a-InGaZnO₄ (cooling rate 3 K/ps), O atom (bonded to 1 In, 1 Ga and 1 Zn at 1.82 to 2.09 Å), undefected host, quenched structure no. 5
functional: LAK on r²SCAN geometries
remark: such values missed their lab check; a learned potential made the glass
¹⁷O quadrupole coupling constant (C_Q): 5.36 MHz